BBB(ads) → B2(ads) + B(ads) on the Ru(0001) surface
functional: harmonic transition-state theory on RPBE//rev-vdW-DF2
log10 of the forward rate constant in s⁻¹ (200 °C): 4.5
log10 of the forward rate constant in s⁻¹ (300 °C): 6.0
log10 of the forward rate constant in s⁻¹ (400 °C): 7.1
log10 of the backward rate constant in s⁻¹ (300 °C, per site at unit coverages): 9.4

c-indium oxide, vacancy on the In sublattice adjacent to a Sn-on-In substitution, charge -2, on the In site with 6 O at 2.18 Å and the In site with 6 O at 2.13 to 2.23 Å, atom: Sn with 6 O at 2.01 to 2.20 Å, part of the defect
functional: HSE06 ΔSCF on r2SCAN geometries
remark: such values missed their lab check, which had only other elements
core-level Sn 3d binding-energy shift (relative to Sn on In's site at charge +1): -1.16 eV

α-cristobalite SiO2(101) slab terminated by 4.9 single Si–OH groups per nm² of surface, etch step (*O)3Si(NH2) + HCl(g) → (*O)3SiCl + NH3(g) (HCl replacing NH2), 1.63 nm² surface cell
functional: HSE06-D3(BJ)//r2SCAN+rVV10
remark: r2SCAN+rVV10 missed its lab check on barriers; a higher saddle may lie on the way; the saddle covers only a later part of the step; the saddle covers only part of the step
reverse barrier (from the adsorbed products): 0.36 eV

CaCu4In (F-43m)
functional: DFT-HSE06
remark: not checked against measurements
Fermi surface area summed over both spins: 26.8 Å⁻²
mean Fermi velocity: 7.41 ×10⁵ m/s
density of states at the Fermi level: 0.432 states/(eV atom)